DFT results

crystal	symmetry	case	method	result
SrSn2O5	P42/mnm	-	r²SCAN	formation enthalpy -1.95 eV atom⁻¹
YAu2InSe5	P-1	-	r2SCAN+rVV10	formation enthalpy -0.80 eV atom⁻¹
orthorhombic YBiIrSe$_5$	Pmn2$_1$, orthorhombic	-	r2SCAN+rVV10	magnetic moment 0.00 μB per atom
monoclinic Cu$_4$MgO$_3$	P2$_1$/m, monoclinic	-	r²SCAN	magnetic moment 0.00 μB per atom
hexagonal Na$_3$Li$_2$Fe$_3$Zr$_4$O$_{15}$	P-62m, hexagonal	-	r²SCAN	maximum on-site magnetic moment 3.65 Bohr magnetons; saturation magnetization 0.00 T; energy change from FM to the most stable non-FM ordering -331 meV per magnetic atom
triclinic SnTaO$_2$N	P-1, triclinic	-	rev-vdW-DF2	mass density 6.87 g/cm^3; formation energy with respect to competing phases 100 meV/atom
tetragonal Li$_{14}$ZnSn	P4/mmm, tetragonal	(1 0 0) slab	r²SCAN	surface energy γ 0.57 J/m²
hexagonal CaAs	P-62m, hexagonal	-	r2SCAN+rVV10	magnetic moment 0.00 μB per atom
triclinic AuWSiTe$_3$	P-1, triclinic	spin-paired calculation	r2SCAN+rVV10	formation enthalpy -0.06 eV atom⁻¹
tetragonal Fe$_4$Co$_3$Ni	P4/mmm, tetragonal	(1 0 1) slab	r²SCAN	WF 4.33 eV
orthorhombic Mn$_9$FeZnAl$_4$B$_{10}$	Amm2, orthorhombic	double counting: fixed, bands: r2scan, kelvin: 600	r2SCAN+DMFT at 600 K with a fixed double counting, paramagnetic	PM-state E$_{gap}$ (DMFT) 0.0 eV; DMFT long-time local moment along one axis in the paramagnetic state, maximum over sites 0.78 Bohr magnetons; largest DMFT instantaneous on-site magnetic moment (z component) 1.92 Bohr magnetons
monoclinic TiPt	P2$_1$/m, monoclinic	-	r²SCAN	theoretical band-gap energy 0.00 eV